Simulation summary

Within r2SCAN+U, NiCr₂ZrO₆ (space group R3) is found to have a calculated electronic band gap of 2.85 eV.